compound	symmetry	functional	excess of the smallest direct bandgap over the fundamental bandgap at the DD-r2SCANH level [eV]
CuAg2PS4	Pmn21	DD-r²SCANH with spin-orbit coupling	0.00